Simulation summary

When an ordered monolayer of the carboxylic acid C7H6O2 (R-COOH → RCOO* + ½ H2, R = phenyl) on bare Mo(110) (4.77 molecules per nm², 2 per cell) is calculated with BEEF-vdW on rev-vdW-DF2 geometries (remark: not checked against measurements), the substrate work function before coating is 4.80 eV.

We ran B2GP-PLYP-D3(BJ)//ωB97X-D3(BJ) on the SrI + I channel of gas-phase SrI2 dissociation (remark: not checked against measurements) and found that its bond dissociation energy at 0 K is 3.57 eV.

When an anatase cell of 8 TiO2 units with zinc replacing 1 of the titanium atoms and 2 H in the interstices (most stable configuration found, fully relaxed cell, P1 symmetry) is calculated with DD-PBE0 on r²SCAN+rVV10 geometries (remark: not checked against measurements), the theoretical E_g is 3.5 eV.

When an O atom (bonded to 1 In and 2 Ga at 1.86 to 2.05 Å) in InGaZnO4 in a low-density amorphous state at 4.75 g/cm³ (defect-free quenched configuration #1) is calculated with r²SCAN (remark: such values missed their lab check; a learned potential made the glass), the electric quadrupole coupling constant C_Q of the O-17 nucleus is 5.95 MHz and the asymmetry parameter of the nuclear quadrupole interaction is 0.34.

We ran r²SCAN+rVV10 on one copper atom on free-standing monolayer 1H-WS2 with a vacancy of one tungsten and three of its sulfur neighbours (cut from the upper face) (TS for passing through the sheet) and found that its height above the mid-plane of the sheet is -0.30 Å, its Bader partial charge of copper is 0.41 e, its μ_Cu (Hirshfeld) is 0.05 Bohr magnetons, its total spin magnetic moment is 1 Bohr magnetons, its d_min(Cu–S) is 2.18 Å and its d_min(Cu–W) is 2.90 Å.

We ran r²SCAN+rVV10 on acetic acid adsorbed on clean Ti(0001) (molecular adsorption, coverage 0.84 nm⁻²) (remark: the slab's magnetism is unchecked; the slab's magnetism is probably much exaggerated; at best metastable, as a reacted form is lower in r2SCAN+rVV10) and found that its work function change upon adsorption is -0.53 eV and its unsigned net spin moment of the adsorbate by Hirshfeld population analysis is 0.21 Bohr magnetons.

Experiment gives AlAs (F-43m) a thermal conductivity of 91 W/(m K) (zincblende, 298 K). We ran r²SCAN + Boltzmann transport (3- and 4-phonon and isotope scattering) on AlAs (remark: only informally compared with measurements) and found that its lattice thermal conductivity κ_L at 200 K is 174 W m⁻¹ K⁻¹, its lattice thermal conductivity κ_L at 300 K is 101 W m⁻¹ K⁻¹, its lattice thermal conductivity κ_L at 400 K is 68.9 W m⁻¹ K⁻¹ and its lattice thermal conductivity κ_L at 600 K is 40.1 W m⁻¹ K⁻¹.

We ran LDA on r²SCAN+rVV10 geometries on La on the Hf sublattice paired with a missing O atom at the 180° ferroelectric domain wall on (010) in polar orthorhombic (Pca2₁) HfO2 (with tetragonal displacements inverted across the wall and no slip of the polar layers, giving local Pbca order, defect associate of charge +1 occupying (0, 0, 0) and (0.25, -0.25, 0.25) in reduced coordinates of the nonpolar parent, 3-fold oxygen site, 53 Å² of wall per associate, wall motion taking oxygen across the cation plane) (remark: not checked against measurements) and found that its ΔE‡ for motion of the undefected domain wall, same area of wall is 0.840 eV.

When the etch step (*Si)2SiCl2 + HF(g) → (*Si)SiCl2F + *SiH (HF breaking the Si-Si back bond; once the site has reacted with 1 Cl2) on Si(100)-2×1 with the dangling bond of every dimer atom saturated by one Cl (1.18 nm² supercell) is calculated with r²SCAN+rVV10 (remark: includes the strain of a crowded layer), the Si-F distance at the transition state (a bond that the reaction forms) is 1.93 Å, the Si-H distance at the transition state (a bond that the reaction forms) is 2.08 Å, the fluorine–hydrogen separation in the transition state for the bond that breaks is 1.02 Å, the TS bond distance of the Si–Si bond cleaved in the reaction is 3.06 Å and the TS imag. freq. (lower limit) is 374 cm-1.

When the gas-phase ion-pair formation e⁻ + SiHMe → SiH⁺ + CH3⁻ + e⁻ is calculated with B2GP-PLYP-D3(BJ)//ωB97X-D3(BJ) (remark: not checked against measurements), the thermochemical threshold at 0 K is 10.95 eV.

When N trapped at a vacancy of Os in OsAl (Pm-3m) (N next to 2 Al and 3 Os) is calculated with RPBE on rescaled r²SCAN geometries (remark: not checked against measurements), the binding energy E_b between the vacancy and the N interstitial (zero-point vibrations omitted, positive if binding is favourable) is 0.68 eV and the N–vacancy binding energy (relative to interstitial N, positive for attraction, with r2SCAN ZPE correction) is 0.68 eV.

We ran RPBE//rev-vdW-DF2 on the CHNH(a) → HCN(a) + H(a) step on the C49-TiSi2(021) slab terminated by Si (bulk cell with a < c < b) (remark: not checked against measurements) and found that its Δ_rE for separately adsorbed species is 0.06 eV.